Simulation summary

Compound  Symmetry  Case  Method  Remark  ω_max(Γ) [cm^-1]
RuB  P-6m2  +1% biaxial strain in the (10-10) plane  r²SCAN  without LO-TO splitting  530
LaHS₂  P2₁/m, #11  -1% uniaxial deformation along [100]  r²SCAN  without LO-TO splitting  2678